Calculated properties

According to r²SCAN, an O atom (bonded to 1 In and 2 Ga at 1.85 to 2.06 Å) in a-InGaZnO (In:Ga:Zn = 1:2:1) (pristine structure from quench run 2) (remark: such values missed their lab check; a learned potential made the glass) has a quadrupole coupling C_Q of ¹⁷O of 6.06 MHz and a field-gradient asymmetry η of 0.13.
According to r2SCAN+rVV10, ZnEt2 adsorbed on hydroxylated β-Ga2O3(010), with 5.8 terminal OH and 5.8 bridging OH per nm² (intact molecule, surface coverage 0.73 nm^-2) (remark: not checked against measurements) has an adsorption energy (negative if bound) of -1.01 eV.